Simulation summary

## YIr2 deposited on BP (001)
r2SCAN with HSE06 band edges results
remark: this method failed its lab check
n-type SBH: 1.01 eV
p-type SBH: 0.94 eV

## Re2P deposited on 3C-SiC (100)
r2SCAN with HSE06 band edges results
remark: this method failed its lab check
n-type SBH: 0.37 eV
p-type SBH: 1.85 eV